DFT results

- Ga2Ho3Ni6 [Im-3m, cubic]: r2SCAN meta-GGA room-temperature resistivity 101.9 μΩ cm
- GaNi4Si3Y2 [P-4m2, tetragonal]: r2SCAN meta-GGA magnetic moment 0.00 Bohr magnetons per atom
- Cu2GeMgTe4 [I-4, tetragonal]: r2SCAN meta-GGA frequency increase Δω of the highest Raman mode on a linear contraction of 1% 12.8 cm⁻¹
- B7Na3O12 [P-1, triclinic]: HSE06 hybrid DFT computed bandgap 6.72 eV
- O9P2Th2 [Cmce, orthorhombic]: r2SCAN meta-GGA formation enthalpy -3.29 eV/atom
- Cu7Zn9 [Pm-3m, cubic], wavelength: 633, thickness: 10: r2SCAN, for the best-conducting or the mean polarisation energy of the lowest-lying plasmon mode for the most conducting or the mean polarization 2.41 eV
- In2SY2 [R-3m, rhombohedral]: r2SCAN meta-GGA elastic shear modulus 18 GPa, Young's modulus 49 GPa
- BCMo2 [Cmcm, orthorhombic]: r2SCAN meta-GGA bulk modulus B0 333 GPa
- BiErO3 [R3c, rhombohedral]: r2SCAN meta-GGA bulk modulus B0 56 GPa
- Zn5Te4S [I-4], temperature: 600, bands: hse06, carriers: electrons, doping: 19: perturbation theory (r2SCAN) electronic dielectric constant supplied to AMSET 7.5
- Ni5Th [P6/mmm, hexagonal]: r2SCAN, quasi-harmonic to first order mean linear thermal expansion coefficient at 300 K from r2SCAN 9.73 ppm/°C, mean linear CTE (300–1000 K, r2SCAN) 10.3 ppm/°C, Grüneisen γ (300 K, r²SCAN) 1.71, constant-volume thermal pressure coefficient at 300 K from the r2SCAN functional 4.94 MPa/K
- BCuSTe [Cc, monoclinic]: r2SCAN meta-GGA formation enthalpy -0.10 eV/atom